Simulation summary

monoclinic HfO2 in P21/c, Cu on Hf's site, charge -2, spin 1/2, about C1 symmetry, nucleus: Hf with 7 O at 1.99 to 2.27 Å, 3.73 Å from the atom with the most spin by r2SCAN on HSE06 geometries (remark: hardly checked against measurements for such a metal; the isotropic part lacks core polarization) -> ¹⁷⁷Hf isotropic hyperfine parameter a_iso 6.66 MHz, ¹⁷⁷Hf dipolar HFC A_dip (A∥ = A_iso + 2A_dip) 0.74 MHz
gaseous SiFClBr2⁻, doublet, anion of: dibromochlorofluorosilane by ωB97X-D3(BJ) -> Cl-Si-F bond angle 103 deg
H2O2 adsorbed on Si(111), with one H on each top Si atom, coverage 0.87 per nm², reacted: split into 2 × OH (on Si), 1 O-O bond opened by RPBE-D3//r2SCAN+rVV10 (remark: not checked against measurements; other products may be lower) -> E_ads for reactive adsorption from the gas phase (negative if exothermic) -3.72 eV
amorphous In-Ga-Zn oxide (In:Ga:Zn = 2:1:2), Zn atom (bonded to 4 O; to 5 O without the defect; 2.30 Å from the defect) at an O vacancy holding two H (charge +2; as one H on metal and a hydroxyl; the missing O was bonded to 3 In and 1 Ga; nearest metals Ga at 1.8 Å, In at 2.3 Å, In at 2.5 Å, In at 2.5 Å and Ga at 3.6 Å) by HSE06 on r2SCAN geometries (remark: such values missed their lab check; a learned potential made the glass) -> zinc-67 quadrupolar coupling C_Q -12.1 MHz